Calculated properties

compound & symmetry & functional & volume [Å³/atom] \\
\hline
Ba2Cu & P-3m1 & HSE06 hybrid DFT & 50 \\
Rb2CdCl2Br2 & I4/mmm & WC & 33 \\
CuGe$_2$As$_3$ & Cm & DFT (PBEsol) & 22 \\
MgMnPt$_2$ & Cmmm & r²SCAN+rVV10 & 15 \\